Q: What does PBEsol give for ZrHfSe2H4 (Pm, No. 6)?
A: The mixing energy relative to HfSeH2 and ZrSeH2 in the R3m structure is -0.699 meV/atom.

Task: estimate the AM05 result for ZrHf3Se4H8 (R3m, No. 160).
Answer: mixing energy relative to HfSeH2 and ZrSeH2 in the R3m structure -0.286 meV/atom